Computed values

NbCrAlC (P63mc) | DFT (r2SCAN) | mean Bader basin volume V$_{Bader}$ of Nb 14.4 Å3 | mean Bader basin volume V$_{Bader}$ of Cr 11.1 Å3 | mean Bader basin volume V$_{Bader}$ of Al 17.1 Å3 | mean Bader basin volume V$_{Bader}$ of C 10.5 Å3
Sr3Ni4Cu2P6 (Immm) | DFT (r2SCAN) | mean Bader basin volume V$_{Bader}$ of Sr 17.4 Å3 | mean Bader basin volume V$_{Bader}$ of Ni 12.5 Å3 | mean Bader basin volume V$_{Bader}$ of Cu 12.2 Å3 | mean Bader basin volume V$_{Bader}$ of P 20.3 Å3
VMnGa2 (P4/mmm) | DFT (r2SCAN) | mean Bader basin volume V$_{Bader}$ of V 11.8 Å3 | mean Bader basin volume V$_{Bader}$ of Mn 12.4 Å3 | mean Bader basin volume V$_{Bader}$ of Ga 15.6 Å3
Ba$_{5}$Ga$_{2}$Sb (I4/mcm, no. 140) | DFT (r2SCAN) | mean Bader basin volume V$_{Bader}$ of Ba 35.4 Å3 | mean Bader basin volume V$_{Bader}$ of Ga 43.0 Å3 | mean Bader basin volume V$_{Bader}$ of Sb 59.6 Å3